Simulation summary

compound	space group	case	method	calculated bandgap energy [eV]
ScSO	Cmce	-	HISS	2.06
Na3TeF	Pm-3m	at 4 GPa	hybrid DFT (HSE06)	3.71
NaGaTe2	I4/mcm	-	hybrid DFT (HSE06)	0.92
CsKCaH4	I4mm	-	ωB97X	9.05